| formula | space group | functional | calculated VBM–CBM gap [eV] | experiment |
|---|---|---|---|---|
| Al35VN36 | P3m1 | HSE06 | 3.5 | - |
| Co3CuGa4 | Im-3m | r²SCAN+D3 | 0.0 | - |
| (H3O)Ti2O3(HF)F3·2H2O | P2_1 | r²SCAN+rVV10 | 2.4 | - |
| Tl2CaTe2 | R-3m | HSE06 | 1.0 | - |
| HfTeS | Pnma | HSE06 | 0.4 | - |
| Pd2Li2Se | Pn-3m | HSE06 | 0.4 | - |
| As2Te3 | Pnma | HSE06 | 0.6 | As2Te3 (monoclinic, C2/m): band gap = 1.0 eV (0 K) |
| Zr2Ge2PS | P4mm | r2SCAN | 0.0 | - |
| V4Sc2O9 | P-3c1 | HSE06 | 2.5 | - |
| YLu3O6 | Ia-3 | HSE06 | 5.5 | - |
| Hg4MgS5 | I-4 | DD-RSH-CAM with spin-orbit coupling | 1.4 | - |
| WLi3Cs2As3Se | Pc | HSE06 | 1.1 | - |